{"compound": "ordered CaZn0.5Cd0.5P", "space_group": "Cm", "system": "(1+1) SL", "method": "BLYP+D3(BJ)", "formation enthalpy [eV/atom]": -0.9}
{"compound": "ZnSiSbAs", "space_group": "I212121", "system": "1 + 1 superlattice", "method": "PBEsol", "formation enthalpy [eV/atom]": 0.0}
{"compound": "SrCaMgH6", "space_group": "P3m1", "system": "1 + 1 superlattice", "method": "PBEsol", "volume per atom [Å3/atom]": 11}
{"compound": "CsTlPdSe2", "space_group": "Imm2", "method": "MACE-MPA-0+D3(BJ) (machine-learned potential)", "volume per atom [Å3/atom]": 30}
{"compound": "W2B", "space_group": "I4/mcm", "method": "BLYP", "density of states within about 0.4 eV of the Fermi energy [states/eV per atom]": 0.552}
{"compound": "PtPdNiAl", "space_group": "Pmmm", "method": "LDA", "remark": "doubtful: it includes the strain energy of another functional's geometry", "formation enthalpy [eV/atom]": -0.6}
{"compound": "TiFe2Al", "space_group": "P4/mmm", "method": "PBEsol", "density of states within about 0.4 eV of the Fermi energy [states/eV per atom]": 1.135, "near-EF spin polarization [%]": -30.26, "largest single-site spin moment (m_max) [Bohr magnetons]": 0.333}
{"compound": "ordered Li0.5Na0.5Ta0.5Nb0.5Se3", "space_group": "Amm2", "system": "(2+2) SL", "method": "r²SCAN", "CBM effective mass [m_0]": 0.93}
{"compound": "Nb3Zn", "space_group": "Pm-3n", "method": "HSE06", "calculated band gap [eV]": 0.0}
{"compound": "Nb5RuGe2", "space_group": "P-4m2", "method": "HSE06", "calculated band gap [eV]": 0.0}
{"compound": "Al3BiTe2", "space_group": "I4/mmm", "method": "PBEsol", "volume per atom [Å3/atom]": 25}
{"compound": "Au3GaTe2Se2", "space_group": "Cm", "system": "(2+2) SL", "method": "PBEsol", "volume per atom [Å3/atom]": 27}
{"compound": "ordered Fe2TiSi0.5Ge0.5", "space_group": "P4/mmm", "system": "(1+1) SL", "method": "PET-OMat-S+D3(BJ) (machine-learned potential)", "compression modulus [GPa]": 235}
{"compound": "Mg3ZnSe4", "space_group": "P-43m", "method": "vdW-DF2", "formation enthalpy [eV/atom]": -1.3}
{"compound": "ordered SrYO2I0.5Br0.5", "space_group": "P4mm", "system": "(2+2) SL", "method": "HSE06", "calculated band gap [eV]": 3.8}
{"compound": "TaNb2In", "space_group": "P2/m", "system": "1 + 1 superlattice", "method": "r²SCAN", "mass per unit volume [g cm⁻³]": 10.30, "mean NN distance [Å]": 2.788, "cell parameter a [Å]": 5.608, "b lattice parameter [Å]": 5.294, "c-axis length [Å]": 7.855, "β (conventional cell) [°]": 92.91}